(111) face of bare nickel, ordered monolayer of the alcohol C10H5F17O (R-OH → RO* + ½ H2, R = 1H,1H,2H,2H-perfluorodecyl), 3.21 molecules/nm², 1 per cell by BEEF-vdW on rev-vdW-DF2 geometries (remark: not checked against measurements; uncertain by about 0.2 μB) => change in the ferromagnetic slab's spin moment on coating 0.1 μB per molecule